gas-phase negative ion formation via e⁻ + FeI<sub>2</sub>(CO)<sub>4</sub> → FeI(CO)<sub>4</sub>⁻ + I
functional: PBE0-D3(BJ)//ωB97X-D3(BJ)
remark: not checked against measurements; the double hybrid and the other functionals disagree
thermodynamic threshold (T = 0 K): -1.00 eV

formerly bare TiN(100) after exchanging 11.2 N per nm² for O at 2 O per N, reaction N(surface) + 2 H2O(g) → 2 O(surface) + NH3(g) + 1/2 H2(g), surface unit cell of 0.71 nm²
functional: rev-vdW-DF2//r2SCAN+rVV10
remark: not checked against measurements; a rebuilt layer, which a real surface needn't reach
ΔE<sub>r</sub> averaged over coverage from 0 to this value: -2.08 eV
coverage-averaged reaction energy, 8.4 nm⁻² → this coverage: -2.05 eV

SiI transfer from adsorbed cyclo[CH(SiI)CHCHCHCH] to the Si-terminated (10-11) surface of hexagonal MoSi<sub>2</sub> to leave adsorbed Cp
functional: harmonic transition-state theory on rev-vdW-DF2
remark: this method missed its lab check on barriers; the surface itself rearranges
log10 of the forward rate coefficient in s⁻¹ at 200 °C: 3.3
log10 of the forward rate coefficient in s⁻¹ at 300 °C: 5.1
log10 of the forward rate coefficient in s⁻¹ at 400 °C: 6.3
log10 of the reverse reaction rate per site in s⁻¹ at unit coverages and 300 °C: 7.7

NaAlGe (#129), r2SCAN-relaxed structure
functional: LAK + Boltzmann transport with a constant mean free path
remark: not checked against measurements
transverse orbital magnetoresistance ratio averaged over three axes for field times mean free path of 100 T nm: 6.7 %
transverse orbital magnetoresistance ratio averaged over three axes for field times mean free path of 1000 T nm: 160 %
orbital LMR at B × MFP = 100 T nm (mean of three axes): 1.8 %
orbital LMR at B × MFP = 1000 T nm (mean of three axes): 14 %